According to r2SCAN+SOC, AgCuV₁₀ (C2/m) has a volume of 13.4 Å3/atom.
According to r2SCAN+D3(BJ), NiAs-type beryllium sulfide has a volume of 12.1 Å3/atom.